Computed values

Within transition-state theory on r2SCAN+rVV10, the reaction C3H9Si* → CH3* + C2H6Si* at a full inhibitor layer of (dimethylamino)trimethylsilane (bound by SiMe3(NMe2) → SiC3H9* + C2H6N*; 1.1 per nm²) on Ru(0001), with a quarter layer of O in hcp hollows (2×2) (1.76 nm² cell) (remark: this method missed its lab check on layers' densities and losses; with estimated vibrations) is found to have an Arrhenius activation energy in the forward direction at 250 °C of 0.96 eV, a base-10 logarithm of the forward frequency factor in s⁻¹ at 250 °C of 12.9, a log10(k_f/s⁻¹) at 250 °C of 3.6 and a log10 of the site-normalized forward reaction rate in s⁻¹ at 250 °C, treating the reaction as irreversible of 3.6.
The reaction C4H10N* → C4H9N + H* at a full inhibitor layer of butylamine (bound by BuNH2 → C4H10N* + ½ H2; 5.6 per nm²) on clean TiN(100) (simulation cell cross-section 1.78 nm²) was studied in transition-state theory on r2SCAN+rVV10 (remark: this method missed its lab check on layers' densities and losses), where its Arrhenius activation energy in the forward direction at 250 °C equals 1.09 eV, its base-10 logarithm of the forward frequency factor in s⁻¹ at 250 °C equals 12.6, its log10(k_f/s⁻¹) at 250 °C equals 2.1, its log10 k_r (reverse reaction, k_r in s⁻¹) at 250 °C equals 12.3, its Arrhenius activation energy for product desorption into the gas phase at 250 °C equals 1.22 eV and its log10 of the product desorption prefactor in s⁻¹ (250 °C) equals 18.4.
The reaction C2H5* → C2H4 + H* at a full inhibitor layer of iodoethane (bound by EtI → C2H5* + I*; 2.6 per nm²) on bare Mo(110) (1.54 nm² cell) was studied in transition-state theory on r2SCAN+rVV10 (remark: this method missed its lab check on layers' densities and losses), where its Arrhenius activation energy in the forward direction at 250 °C equals 0.22 eV, its base-10 logarithm of the forward frequency factor in s⁻¹ at 250 °C equals 13.2, its log10(k_f/s⁻¹) at 250 °C equals 11.1, its log10 k_r (reverse reaction, k_r in s⁻¹) at 250 °C equals 10.4, its Arrhenius activation energy for product desorption into the gas phase at 250 °C equals 1.19 eV and its log10 of the product desorption prefactor in s⁻¹ (250 °C) equals 17.3.
The reaction C3H9Si* → CH3* + C2H6Si* at a full inhibitor layer of chlorotrimethylsilane (bound by SiMe3Cl → SiC3H9* + Cl*; 2.0 per nm²) on clean (110) surface of tungsten (simulation cell cross-section 1.48 nm²) was studied in transition-state theory on rev-vdW-DF2//r2SCAN+rVV10 (remark: r2SCAN+rVV10 missed its lab check on layers' densities and losses; with estimated vibrations), where its Arrhenius activation energy in the forward direction at 250 °C equals 0.66 eV, its log10(k_f/s⁻¹) at 250 °C equals 6.8 and its log10 of the site-normalized forward reaction rate in s⁻¹ at 250 °C, treating the reaction as irreversible equals 6.8.
Within transition-state theory on r2SCAN+rVV10, the reaction FC6H4NH2* → FC6H4NH2 at a full inhibitor layer of FC6H4NH2 (bound by FC6H4NH2 + OH* → C6H5NF* + H2O; 3.3 per nm²) on a-HfO2 with an OH site density of 6.7 sites/nm² (simulation cell cross-section 1.19 nm²) (remark: this method missed its lab check on layers' densities and losses; one patch of a glass that a learned potential made; the saddle may be that of another motion) is found to have an Arrhenius activation energy in the forward direction at 250 °C of 0.42 eV, a base-10 logarithm of the forward frequency factor in s⁻¹ at 250 °C of 13.3, a log10(k_f/s⁻¹) at 250 °C of 9.3 and a log10 k_r (reverse reaction, k_r in s⁻¹) at 250 °C of 9.1.